| Compound | Space group | Theory | Result |
|---|---|---|---|
| CaRh2GaP | I4mm | DFT (r2SCAN) | 11 component of the elastic stiffness tensor in Voigt notation 228 GPa; 12 component of the elastic stiffness tensor in Voigt notation 95.3 GPa; 13 component of the elastic stiffness tensor in Voigt notation 69.1 GPa; 33 component of the elastic stiffness tensor in Voigt notation 160 GPa; 44 component of the elastic stiffness tensor in Voigt notation 64.1 GPa; 66 component of the elastic stiffness tensor in Voigt notation 104 GPa |
| Y6Sb5Te | C2/m, No. 12 | r²SCAN+rVV10 | 44 component of the elastic stiffness tensor in Voigt notation 57.9 GPa; 55 component of the elastic stiffness tensor in Voigt notation 57.8 GPa; 66 component of the elastic stiffness tensor in Voigt notation 43.3 GPa; 15 component of the elastic stiffness tensor in Voigt notation -20.5 GPa; 25 component of the elastic stiffness tensor in Voigt notation 20.3 GPa; 35 component of the elastic stiffness tensor in Voigt notation -0.1 GPa |
| double perovskite LiLa2MoO6 | - | r²SCAN+U | 11 component of the elastic stiffness tensor in Voigt notation 198 GPa; 12 component of the elastic stiffness tensor in Voigt notation 70.5 GPa; 13 component of the elastic stiffness tensor in Voigt notation 83.3 GPa; 22 component of the elastic stiffness tensor in Voigt notation 118 GPa; 23 component of the elastic stiffness tensor in Voigt notation 72.5 GPa; 33 component of the elastic stiffness tensor in Voigt notation 178 GPa |
| Ti2Mo6Al | C2/m, No. 12 | DFT (r2SCAN) | 44 component of the elastic stiffness tensor in Voigt notation 73.3 GPa; 55 component of the elastic stiffness tensor in Voigt notation 80.4 GPa; 66 component of the elastic stiffness tensor in Voigt notation 71.8 GPa; 15 component of the elastic stiffness tensor in Voigt notation -9.8 GPa; 25 component of the elastic stiffness tensor in Voigt notation -3.5 GPa; 35 component of the elastic stiffness tensor in Voigt notation 7.1 GPa |
| ZrTa8Nb2 | C2/m, No. 12 | DFT (r2SCAN) | 44 component of the elastic stiffness tensor in Voigt notation 50.2 GPa; 55 component of the elastic stiffness tensor in Voigt notation 50.8 GPa; 66 component of the elastic stiffness tensor in Voigt notation 49.4 GPa; 15 component of the elastic stiffness tensor in Voigt notation 3.1 GPa; 25 component of the elastic stiffness tensor in Voigt notation -0.5 GPa; 35 component of the elastic stiffness tensor in Voigt notation 0.4 GPa |
| Sc2CoZn | Cmcm | DFT (r2SCAN) | 11 component of the elastic stiffness tensor in Voigt notation 139 GPa; 12 component of the elastic stiffness tensor in Voigt notation 61.9 GPa; 13 component of the elastic stiffness tensor in Voigt notation 64.2 GPa; 22 component of the elastic stiffness tensor in Voigt notation 172 GPa; 23 component of the elastic stiffness tensor in Voigt notation 29.1 GPa; 33 component of the elastic stiffness tensor in Voigt notation 165 GPa |
| Na4PbO4 | P-1 | DFT (r2SCAN) | 44 component of the elastic stiffness tensor in Voigt notation 18.6 GPa; 55 component of the elastic stiffness tensor in Voigt notation 19.1 GPa; 66 component of the elastic stiffness tensor in Voigt notation 26.6 GPa; 14 component of the elastic stiffness tensor in Voigt notation 1.2 GPa; 15 component of the elastic stiffness tensor in Voigt notation 2.0 GPa; 16 component of the elastic stiffness tensor in Voigt notation -2.0 GPa |
| CaNbF7 | P21/m, No. 11 | DFT (r2SCAN) | 11 component of the elastic stiffness tensor in Voigt notation 109 GPa; 12 component of the elastic stiffness tensor in Voigt notation 42.3 GPa; 13 component of the elastic stiffness tensor in Voigt notation 37.0 GPa; 22 component of the elastic stiffness tensor in Voigt notation 92.3 GPa; 23 component of the elastic stiffness tensor in Voigt notation 60.7 GPa; 33 component of the elastic stiffness tensor in Voigt notation 105 GPa |
| Ba2TeS | R-3m, No. 166 | r²SCAN+rVV10 | 11 component of the elastic stiffness tensor in Voigt notation 65.5 GPa; 12 component of the elastic stiffness tensor in Voigt notation 21.5 GPa; 13 component of the elastic stiffness tensor in Voigt notation 28.6 GPa; 33 component of the elastic stiffness tensor in Voigt notation 58.1 GPa; 44 component of the elastic stiffness tensor in Voigt notation 31.1 GPa; 14 component of the elastic stiffness tensor in Voigt notation 10.7 GPa |
| Au2TiTe3 | C2/m | r²SCAN+rVV10 | 44 component of the elastic stiffness tensor in Voigt notation 21.0 GPa; 55 component of the elastic stiffness tensor in Voigt notation 25.0 GPa; 66 component of the elastic stiffness tensor in Voigt notation 10.8 GPa; 15 component of the elastic stiffness tensor in Voigt notation 9.1 GPa; 25 component of the elastic stiffness tensor in Voigt notation 7.3 GPa; 35 component of the elastic stiffness tensor in Voigt notation 9.9 GPa |
| palladium(II) selenite | Pnma, No. 62 | DFT (r2SCAN) | 44 component of the elastic stiffness tensor in Voigt notation 32.8 GPa; 55 component of the elastic stiffness tensor in Voigt notation 16.4 GPa; 66 component of the elastic stiffness tensor in Voigt notation 61.3 GPa |
| Nb2Al3 | Fdd2 | DFT (r2SCAN) | 11 component of the elastic stiffness tensor in Voigt notation 283 GPa; 12 component of the elastic stiffness tensor in Voigt notation 73.7 GPa; 13 component of the elastic stiffness tensor in Voigt notation 98.7 GPa; 22 component of the elastic stiffness tensor in Voigt notation 278 GPa; 23 component of the elastic stiffness tensor in Voigt notation 99.2 GPa; 33 component of the elastic stiffness tensor in Voigt notation 240 GPa |
| La2PtAl | Amm2, No. 38 | DFT (r2SCAN) | 11 component of the elastic stiffness tensor in Voigt notation 87.3 GPa; 12 component of the elastic stiffness tensor in Voigt notation 44.5 GPa; 13 component of the elastic stiffness tensor in Voigt notation 54.9 GPa; 22 component of the elastic stiffness tensor in Voigt notation 77.0 GPa; 23 component of the elastic stiffness tensor in Voigt notation 56.8 GPa; 33 component of the elastic stiffness tensor in Voigt notation 103 GPa |
| Sr2CuF7 | C2/c, No. 15 | DFT (r2SCAN) | 46 component of the elastic stiffness tensor in Voigt notation -6.4 GPa |
| C10H16Cu3N10Zn | P-1, No. 2 | r²SCAN+rVV10 | 44 component of the elastic stiffness tensor in Voigt notation 8.2 GPa; 55 component of the elastic stiffness tensor in Voigt notation 6.1 GPa; 66 component of the elastic stiffness tensor in Voigt notation 12.5 GPa; 14 component of the elastic stiffness tensor in Voigt notation 2.5 GPa; 15 component of the elastic stiffness tensor in Voigt notation 0.8 GPa; 16 component of the elastic stiffness tensor in Voigt notation -0.7 GPa |
| Cs2NaCrF6 | R-3m, No. 166 | r²SCAN+U | 11 component of the elastic stiffness tensor in Voigt notation 66.9 GPa; 12 component of the elastic stiffness tensor in Voigt notation 26.1 GPa; 13 component of the elastic stiffness tensor in Voigt notation 24.8 GPa; 33 component of the elastic stiffness tensor in Voigt notation 70.7 GPa; 44 component of the elastic stiffness tensor in Voigt notation 19.4 GPa; 14 component of the elastic stiffness tensor in Voigt notation -2.9 GPa |